DFT results

BPSi2 (space group I-42d), +2.4% uniaxial strain along [100]; r²SCAN; energy relative to the unstrained cell 5.547 meV/atom; uniaxial stress, positive in tension 4.979 GPa
CdHgZn2Te4 (space group Cm), -1% uniaxial strain along [100]; LDA; energy relative to the unstrained cell 0.643 meV/atom; uniaxial stress, positive in tension -0.669 GPa
CdS4Se2Zn5 (space group P3m1), +2.25% shear strain between [11-20] and [1-100]; PET-MAD-S 1.6 (machine-learned potential); energy relative to the unstrained cell 0.908 meV/atom; shear stress 0.616 GPa
α-Bi2SeO5 (space group Aem2), +1.6% uniaxial strain along [001]; rVV10; energy relative to the unstrained cell 1.191 meV/atom; uniaxial stress, positive in tension 1.452 GPa